DFT-HSE06 predicts that MgBeSe2(010) (space group #8) (d_slab = 5.8 Å) has a computed band gap of 3.30 eV.
sX-LDA gives Mg3BN3(0001) (space group #176) (d_slab = 8.9 Å) a computed band gap of 2.57 eV.
DFT-r2SCAN gives MoCo2Al(110) (space group #225) (d_slab = 4.1 Å) a computed band gap of 0.00 eV.
DFT-r2SCAN predicts that MoCoGe4(110) (space group #26) (d_slab = 9.5 Å) has a computed band gap of 0.00 eV.
HSEsol gives Ca2RhN2(001) (space group #139) (d_slab = 6.1 Å) a computed band gap of 0.00 eV.
DFT-r2SCAN gives RbKMoCl4Br2 (space group #5) (remark: doubtful: the gap is so narrow that the bands may be crossed or inverted) a computed band gap of 0.14 eV.
vdW-DF2 predicts that Pt3Sn(0001) (space group #194) (d_slab = 4.6 Å) has a computed band gap of 0.00 eV.
DFT-PBEsol predicts that ordered In0.8Al0.2Sb(100) (space group #119) (d_slab = 4.6 Å) has a computed band gap of 0.97 eV.
DFT-HSE06 predicts that Pd8In (space group #139) has a computed band gap of 0.00 eV.
HISS gives a thin film exposing the (101) face of V5W4Ru (t_film ≈ 9 Å, surface ∥ parent {510}_cubic) a computed band gap of 0.00 eV.
DFT-HSE06 predicts that Co4Ni2Pt3Cu (space group #8) has a computed band gap of 0.00 eV.
DFT-HSE06 gives Nb3W3Mo2 (space group Immm) a computed band gap of 0.00 eV.
HSE12s predicts that Fe2GeO5(010) (space group #63) (d_slab = 9.8 Å) (remark: doubtful) has a computed band gap of 2.63 eV.
EV93 predicts that CrIr5(110) (space group #123) (d_slab = 3.8 Å) has a computed band gap of 0.00 eV.
PBEsol+DMFT gives HNiOCl (space group #160) a computed band gap of 5.33 eV.
OFR2 predicts that the (11-20) surface of BaNiO3 (space group P63mc) (11.2 Å film) has a computed band gap of 0.85 eV.
HSEsol predicts that Nb2CuCS2(11-20) (space group #156) (d_slab = 10.0 Å) has a computed band gap of 0.00 eV.
DFT-PBEsol gives ordered TiSi1.25Ge0.75 (space group #8) a computed band gap of 0.00 eV.
DFT-r2SCAN predicts that CoAg(10-10) (space group #164) (d_slab = 4.7 Å) has a computed band gap of 0.00 eV.
HSEsol predicts that TiNb2 (space group #139) has a computed band gap of 0.00 eV.
DFT-HSE06 predicts that Os2B3(10-10) (space group #194) (d_slab = 10.1 Å) has a computed band gap of 0.00 eV.
DFT-PBEsol predicts that the (100) surface of CoNi2Al4 (space group C2/m) (13.1 Å film) has a computed band gap of 0.00 eV.
HISS predicts that RhCu5 (space group Cmmm) has a computed band gap of 0.00 eV.
DFT-PBEsol gives HfTi3Ir2Al16 (space group I4mm) a computed band gap of 0.00 eV.
DFT (LDA) gives a free-standing 2D crystal of BiSb5SeTe8 (space group #8) (thickness of 2 layers) a computed band gap of 0.43 eV.
DFT-HSE06 gives Ru2IrCo2 (space group #8) a computed band gap of 0.00 eV.
DFT-HSE06 predicts that ordered Hf0.5Zr0.5Pd6In (space group #139) has a computed band gap of 0.00 eV.
DFT-HSE06 gives the (010) surface of Ba2ZnSn (space group P21/m) (12.0 Å film) a computed band gap of 0.25 eV.
DFT-HSE06 gives Zr2Ir6B(111) (space group #225) (d_slab = 18.6 Å) a computed band gap of 0.00 eV.
DFT-r2SCAN predicts that Rh3Pt(0001) (space group #194) (d_slab = 8.8 Å) has a computed band gap of 0.00 eV.
vdW-DF gives GaIn3P3As (space group Pm) a computed band gap of 0.39 eV.
DFT-HSE06 gives MgLaNi2Si2(11-20) (space group #164) (d_slab = 4.1 Å) a computed band gap of 0.00 eV.